Calculated properties

formula & space group & case & method & remark & result \\
\hline
thortveitite-type Ge2O7Sc2 & - & W on the Ge site, 1 in 6 & HSE06 hybrid DFT & - & calculated widest band gap in the vicinity of the Fermi level 3.857 eV; calculated E_LUMO − E_HOMO 2.038 eV; net μ_spin per cell 2 μB \\
Ba2MgSr & P4mm & - & DFT-LDA & - & electronic density of states near the Fermi level (within about 0.2 eV) 0.994 states/eV per atom; average electron speed at the Fermi level 3.150 10⁵ m/s \\
CaAs2 & P21/m & (010) surface, 7.5 Å film & GGA-PBEsol & - & E_vac − EF 3.73 eV \\
Y2HfRh2 & P4/mbm & (100) surface, 13.9 Å film & vdW-DF-cx & doubtful: it includes the strain energy of another functional's geometry & γ_surf 2.15 J m-2 \\
YScIn2N4 & I-4m2 & (100) surface, 11.8 Å film & r2SCAN meta-GGA & - & VBM depth below vacuum 4.02 eV \\
CrHf2In(110) & P4/mmm & 11.5 Å film & GGA-PBEsol & - & mean nearest-neighbor separation 2.763 Å; height difference between the highest and lowest nuclei in the film 9.555 Å; closest atom–atom distance 2.594 Å \\
Ca4MgTe5 & R-3m & neutral vacancy on the Ca sublattice (site 2 of 2), 30-atom cell, from the pure elements & GGA-PBEsol & - & defect formation enthalpy ΔHf 5.15 eV \\
Cu4PdPt4(100) & I4/mmm & 8.0 Å film & HSE06 hybrid DFT & doubtful: it includes the strain energy of another functional's geometry & γ_surf 2.08 J m-2 \\
Ge3LaOs(100) & I4mm & 13.2 Å film & r2SCAN meta-GGA & - & electronic density of states near the Fermi level (within about 0.2 eV) 0.418 states/eV per atom \\
AuPdS4V2 & P-3m1 & - & rev-vdW-DF2 & - & electronic density of states near the Fermi level (within about 0.4 eV) 0.397 states/eV per atom \\
AgCd2MgY4 & I4mm & - & PET-MAD-S 1.6 (machine-learned potential) & - & average volume per atom 25.8 Å³/atom \\
Ir6ScV & P4/mmm & - & r2SCAN meta-GGA & - & theoretical density 17.87 g cm⁻³; mean nearest-neighbor separation 2.681 Å; average distance from V to its 12 nearest neighbors 2.702 Å; average distance from Sc to its 12 nearest neighbors 2.774 Å \\
Hf2LaPd9 & P4/mmm & Au on the Pd site (site 1 of 4), 1 in 18 & r2SCAN meta-GGA & - & substitution energy E_sub 0.76 eV \\
CrF6La & Fm-3m & - & HSE06 hybrid DFT & - & enthalpy of formation -3.68 eV atom⁻¹ \\
Ta2W3(10-11) & R-3m & 15.0 Å film & GGA-PBEsol & - & E_vac − EF 3.68 eV \\
IrRhW2 & I4/mmm & neutral W on the Rh site, 32-atom cell & r2SCAN meta-GGA & - & electronic density of states near the Fermi level (within about 0.4 eV) 0.525 states/eV per atom \\